At the r2SCAN+U level, RbTl2PuCl6 in P21/c shows an energy above hull of 27 meV/atom and a density of 4.65 g/cm³.

According to r2SCAN+rVV10 shifted to the HSE06 gap, CsUTaS6 in P312 has a refractive index at long wavelengths of 2.54, an electronic permittivity of 6.45, a refractive index at 589 nm of 3.20, a birefringence at long wavelengths of 0.377, a birefringence at 589 nm of 0.633 and an onset of direct absorption at 1 per μm of 2.09 eV.

According to DFT-r2SCAN, Ca2NiPtZn in Imm2 has a quadrupole coupling size (Ni) of 19.5 MHz, a highest NQR line (Ni) of 10.2 MHz, a field gradient Vzz (Zn) of 8.03 ×10²¹ V/m², a field gradient's asymmetry (Zn) of 0.71, a quadrupole coupling size (Zn) of 23.7 MHz and a highest NQR line (Zn) of 6.58 MHz.

According to r2SCAN+U, Mg2FeO3 in Cm has a log moment slope with log volume of 0.03 and a hydrostatic bulk modulus of 170 GPa.

At the r2SCAN+rVV10 level, NaTlPb2Br6 in R3 shows a volume of 35.4 Å³/atom.

At the r2SCAN+rVV10 level, Nb2CTeSe in P3m1 shows a wavelength (dip in reflectance) of 530 nm and a reflectance (dip in reflectance) of 39 %.

According to DFT-r2SCAN, La2Rh3Sn in R-3m has a mean Bader charge (La) of 1.34 e, a mean Bader charge (Rh) of -0.92 e and a mean Bader charge (Sn) of 0.06 e.

According to DFT-r2SCAN, Ag15InGa4 in P4/mmm has a states at the Fermi level of 0.29 per eV per atom.